At the DFT-PBEsol level, the point defect Cl_{S} in Na₂HSI (space group P2₁/m, monoclinic) (1-in-8 replacement) shows a M_tot per cell of 1 Bohr magnetons.
According to WC, the point defect Cl_{S} (site 3 of 4) in AgS₂ (space group Cc, monoclinic) (1-in-32 replacement) has a M_tot per cell of 1 Bohr magnetons and a largest atomic spin magnetic moment of 0.332 Bohr magnetons.